[HSE06 on r2SCAN geometries] amorphous phase of In-Ga-Zn-O with 1:3:6 cation stoichiometry, Zn atom (bonded to 5 O; 3.84 Å from the defect) at an O vacancy (charge 0; the missing O was bonded to 4 Zn; nearest metals Zn at 1.6 Å, Zn at 1.7 Å, Zn at 1.8 Å, Zn at 1.9 Å and Zn at 2.7 Å) (remark: such values missed their lab check; a learned potential made the glass): ⁶⁷Zn quadrupolar coupling constant C_Q = -23.6 MHz
[RPBE at r2SCAN's lattice] 4H-carborundum in P63mc, (N_i–Cl_C) defect complex, polytype 4H, total charge Q = -1, local symmetry Cs (remark: further local modes may be missing): shortest N–Si bond length at the defect = 1.773 Å
[r2SCAN ΔSCF on r2SCAN+rVV10 geometries] bare monoclinic HfO2(-111), surface O atom (bonded to 2 Hf, and to Si of the adsorbate; 0.1 Å above the adsorbate-free surface's top heavy atom) beside reacted SiF4 (split into F3Si (on Hf and O) and F (on Hf)), coverage 0.76 per nm² (remark: its lab check passed, but had no case like this; other products may be lower): O 1s BE (vs. E_vac of the adsorbate-free surface, one-point calibration to experiment) = 537.34 eV, XPS chemical shift of O 1s from the substrate component = 1.85 eV, O 1s BE shift from the substrate line (initial-state part only) = 0.85 eV, final-state component of the O 1s CLS (referenced to the substrate line) = 1.00 eV
[PBEsol + Boltzmann transport with a constant mean free path] L10 PdHg, crystal structure from r2SCAN (remark: the same calculation in r2SCAN missed its lab check): ordinary R_H at 295 K (H ∥ a, low-field limit, negative if electron-like) = -0.417 ×10⁻¹⁰ m³/C, low-field ordinary Hall coefficient R_H at 295 K for B ∥ c = 0.660 ×10⁻¹⁰ m³/C, directionally averaged low-field Hall coefficient R_0 at T = 295 K = -0.058 ×10⁻¹⁰ m³/C
[r2SCAN+rVV10] Lu-doped wurtzite Ga0.75Sc0.25N with Lu on 4.17% of cation sites, unstressed, disorder represented by a single Ga34Sc12Lu2N48 quasirandom cell (remark: not checked against measurements): unit-cell parameter a = 3.291 Å, cell parameter c = 5.199 Å
[PBE0-D3(BJ)/SMD//B3LYP-D4] hydrolysis of the Ge–H bond of GeH3-H in water, direct pathway with no adduct intermediate, in pure water, 3 extra water molecules treated explicitly (remark: this method missed its lab check; the change with temperature is unreliable; ωB97M-V's barriers for Ge and SiGe are far above those from measured etch rates): per-bond log10 TST rate (rate in s⁻¹) in water alone at T = 80 °C = -14.2, per-bond log10 TST rate (rate in s⁻¹) in water alone at T = 160 °C = -10.5
[r2SCAN+rVV10//rev-vdW-DF2] reaction Ti(N(CH3)2)Cl2* → Ti(N(CH3)2)Cl* + Cl* on N/Ti-terminated TiN(100) (remark: the same calculation in rev-vdW-DF2 missed its lab check): activation barrier relative to the adsorbed reactant = 0.95 eV
[HSE06-D3(BJ)//r2SCAN+rVV10] adsorbate-free AlN(10-10), reaction Be (adatom) + Al (top layer) → Be (top layer) + Al (adatom) (an adatom's exchange into the top layer), A = 1.23 nm² per surface cell (remark: not checked against measurements): net energy change on reaction, ΔE = -0.55 eV
[HSE06 (partly with r2SCAN force constants) + T-matrix] zinc-blende aluminum monophosphide in F-43m, Zn_Al, net charge -1 e (remark: not checked against measurements; the defect's scattering is probably a little low; a weak resonance can come from the cell's size): resonant frequency of phonon–defect scattering = 2.9 THz
[HSE06 ΔSCF on r2SCAN geometries] α-quartz SiO2 in P3221, F on O's site next to Mg on Si's site, charge -1, atom: Mg with 3 O at 1.84 to 1.86 Å and 1 F at 2.04 Å, part of the defect (remark: such values missed their lab check, which had only other elements; the frozen core may make Mg's shifts 10 to 20% too large): Mg 2p binding energy minus that of magnesium substituting for silicon in charge state -2 = 1.91 eV
[r2SCAN (VASP)] InAs in F-43m, Ge on In's site at the intrinsic stacking fault on (111), charge +1 (remark: not checked against measurements; uncertain by about 0.005 eV from the potential step across the fault): dopant segregation energy at the site closest to the fault plane, taken from the side of the polar fault with the lower dopant energy, negative values meaning segregation is favored = 0.030 eV, minimum segregation energy over sites near the planar fault, for the side of the polar fault on which the defect has the lower energy, negative if bound to the fault = 0.001 eV
[r2SCAN+rVV10 with HSE06 band edges] hexagonal boron nitride, Na_i (remark: a lower state may be missing; a further charge may be stable): most positive stable charge = 1 e, lowest stable defect charge state = 0.00 e
[r2SCAN on HSE06 geometries] cubic diindium trioxide, (V_In–Mg_In) defect complex, charge -1, spin 1/2, on the In site with 6 O at a mean 2.18 Å and the In site with 6 O at a mean 2.19 Å, about C1 symmetry, nucleus: In with 6 O at 2.14 to 2.42 Å, 3.28 Å from the atom with the most spin: NQCC of ¹¹⁵In = 193 MHz, atomic spin population (Voronoi partitioning) = -0.002 electrons
[HSE06 ΔSCF on r2SCAN+rVV10 geometries] amorphous Al2O3 with 7.2 F per nm², surface Al atom (bonded to 4 O and F; 6.3 Å below the adsorbate-free surface's top heavy atom) beside reacted AlMe3 (split into C2H6Al (on F) and CH3 (on Al)), coverage 0.90 per nm² (remark: its lab check passed, but had no case like this; one small patch, and a learned potential made the glass; the surface is metastable, as it has a lower form; other products may be lower): XPS chemical shift of Al 2p3/2 from the substrate component = -0.45 eV
[r2SCAN+rVV10] otherwise clean Si(001)-2×1 with one Ge atom at the nearest like top-layer site not bonded to the site, reaction SiH2* → SiH* + H* (decomposition of an adsorbed fragment; the group's H moves to a surface Si atom that is bonded to its site) bridging neighbouring atoms of two dimers in one row (Si and Si), A = 2.36 nm² per surface cell (remark: the reference surface relaxed to a lower form): H-Si bond length of the newly formed bond in the product = 1.49 Å
[PBEsol (partly with r2SCAN force constants) + T-matrix and Boltzmann transport] zinc-blende GaP in F-43m, Ta on Ga's site, neutral, 2 unpaired electrons, 1e20 defects/cm³ (remark: the same calculation in r2SCAN missed its lab check; leaves out scattering by the defect's spin or reorientation; from a small supercell, whose images affect the defect strongly): lattice thermal conductivity at 300 K with defect scattering from the mass difference only = 36.1 W/(m·K), lattice thermal conductivity at 300 K with defect scattering from force-constant changes only = 56.7 W/(m·K)
[r2SCAN+rVV10//rev-vdW-DF2] bond-breaking step that turns adsorbed Al(CH3)2F into adsorbed Al(CH3)2 plus fluorine adatom on Al/Co-terminated CoAl(110) (remark: this method puts whole depositions too far uphill; the slab's lower magnetic state isn't used): ΔE_rxn (species adsorbed separately) = 0.33 eV
[r²SCAN] Al3Sc in Pm-3m, free-standing 1.3 nm thick (110) film, 9 atomic layers, both faces Al-terminated (remark: not checked against measurements): formation energy per atom relative to the bulk compound at 0 K (chemical potential of excess atoms taken from aluminum metal) = 0.221 eV atom⁻¹, nominal-area surface energy γ (0 K, excess atoms at the chemical potential of bulk Al metal) = 1.35 J/m²
[PBE0-D3(BJ)//ωB97X-D3(BJ)] the gas-phase dissociative ionization e⁻ + Se(OMe) → Se⁺ + OCH3 + 2 e⁻ (remark: not checked against measurements): minimum energy thermochemically required for the reaction at 0 K = 12.04 eV
[HSE06] O vacancy near the interface of the (001) face of monoclinic HfO2 on amorphous SiO2, site in the amorphous SiO2 film, 0.6 Å off interface 1, bonds to 1 hafnium and 1 silicon (remark: one site in one model; one charge is only metastable; this method missed its lab check): thermodynamic transition level ε(-1/-2) referenced to the valence band maximum of monoclinic HfO2 = 5.95 eV, depth of the (-1/-2) transition level below the m-HfO2 conduction-band edge = -0.26 eV, E(-1/-2) − E_V, with E_V of amorphous SiO2 = 6.49 eV, trap level (-1/-2) below E_C of a-SiO2 = 0.98 eV
[harmonic transition-state theory on optB88-vdW//rev-vdW-DF2] dissociation of adsorbed AlH(CH3)2I into adsorbed Al(CH3)2I and an adsorbed H atom on Al-terminated γ-TiAl(110) (remark: the same calculation in rev-vdW-DF2 missed its lab check on barriers; an adsorbate has partly split; a reactant or product has no intact minimum): decadic logarithm of the forward rate coefficient in s⁻¹ at 200 °C = 13.0, decadic logarithm of the forward rate coefficient in s⁻¹ at 300 °C = 13.1, decadic logarithm of the forward rate coefficient in s⁻¹ at 400 °C = 13.1
[r2SCAN-D4//PBE0-D3(BJ)] gaseous Co(dmae)3, dmae: 2-dimethylaminoethoxo (remark: a ground state's spin is unsure): energy of the quintet relative to the triplet = 1.7 kJ/mol, broken-symmetry singlet–triplet energy difference, E(BS singlet) − E(triplet) = 7.4 kJ/mol
[PBE0-D3(BJ)/SMD//B3LYP-D4] reaction Si(NH2)2(SiH3)(NHSiH3) + H3PO4 → SiH3(NH2) + Si(NH2)2(SiH3)(OP(O)(OH)2) in water, pure water as a continuum only, non-dissociated solutes at 1 mol/L (remark: checked against only a few measurements): Δ_rG(25 °C) = -61.8 kJ/mol
[RPBE//rev-vdW-DF2] fragmentation of surface-bound W(N(CH3)2)2 into the adsorbates W(N(CH3)2) and N(CH3)2 on the tungsten (110) face: activation barrier relative to the adsorbed reactant = 1.35 eV
[ωB97M-V//ωB97X-D3(BJ)] the gas-phase dissociation SiClBr2I⁻ → SiClBr2 + I⁻ (remark: not checked against measurements): E_diss at 0 K = 1.44 eV
[harmonic transition-state theory on r2SCAN+rVV10//rev-vdW-DF2] the reaction Mo(PF)F2* → MoF2* + PF* on Mo(110) (remark: the same calculation in rev-vdW-DF2 missed its lab check on barriers): decadic logarithm of the forward rate coefficient in s⁻¹ at 200 °C = 8.2, decadic logarithm of the forward rate coefficient in s⁻¹ at 300 °C = 9.0, decadic logarithm of the forward rate coefficient in s⁻¹ at 400 °C = 9.5, log10(k_rev/s⁻¹) at 300 °C, per site at unit coverages = 5.9
[TASK on r2SCAN geometries] heavily doped SiGe (F-43m) with 0.926% substitution of Si by Bi ([Bi] = 2.2×10²⁰ cm⁻³), ordered alloy, periodically repeated neutral dopants, lattice constants fixed at the undoped r2SCAN values, no SOC (remark: not checked against measurements; the Fermi level is uncertain): electron Fermi energy referenced to the conduction band edge = 0.129 eV
[ωB97M-V//ωB97X-D3(BJ)] gaseous AlF3(py), name: trifluoro(pyridine)aluminium: energy of the relaxed cation relative to the cation at the neutral geometry = -0.33 eV, anion relaxation energy (E_relaxed − E_neutral geometry) = -0.37 eV
[LAK on r2SCAN geometries] amorphous In-Ga-Zn oxide (In:Ga:Zn = 2:2:1), In atom (bonded to 6 O; 3.49 Å from the defect) at interstitial H (charge -1; as H on metal; nearest metals Ga at 1.6 Å, In at 1.9 Å, Ga at 2.7 Å, Zn at 3.1 Å and Ga at 3.2 Å) (remark: such values missed their lab check, which had only other elements; a learned potential made the glass; usually not the lowest form at this charge): indium-115 quadrupolar coupling C_Q = -188 MHz
[optB88-vdW//rev-vdW-DF2] adsorbed CH3C on the (0001) surface of cobalt, in-plane cell area 0.85 nm² (remark: not checked against measurements): adlayer formation energy per adsorbate at 1.2/nm², with gaseous CH4 and H2 as reference states = 1.34 eV, adlayer formation energy per adsorbate at 3.5/nm², with gaseous CH4 and H2 as reference states = 1.32 eV, adlayer formation energy per adsorbate at 4.7/nm², with gaseous CH4 and H2 as reference states = 1.32 eV, adlayer formation energy per adsorbate at 5.9/nm², with gaseous CH4 and H2 as reference states = 1.33 eV, adlayer formation energy per adsorbate at 7.1/nm², with gaseous CH4 and H2 as reference states = 1.33 eV, adlayer formation energy per adsorbate at 8.2/nm², with gaseous CH4 and H2 as reference states = 1.39 eV
[r²SCAN] GeSi3 in P-4m2, Ti_i, chemically ordered alloy: nearest-neighbor Ti-Si distance (charge state +1) = 2.49 Å, nearest-neighbor Ti-Si distance (charge state 0) = 2.47 Å
[CCSD(T)//ωB97X-D3(BJ)] gaseous Zr(SH), name: (sulfanyl)zirconium (remark: not checked against measurements): VDE of the anion after isomerisation = 1.65 eV